Simulation summary

We ran rev-vdW-DF2 on NH2NH on Ir(211) with 1.8 preadsorbed CH2CHCH2 per nm² (in-plane cell area 1.09 nm²) and found that its shortest bond from adsorbate N to surface Ir is 2.01 Å, its N-H bond length within the adsorbate is 1.03 Å and its N-N bond length within the adsorbate is 1.45 Å.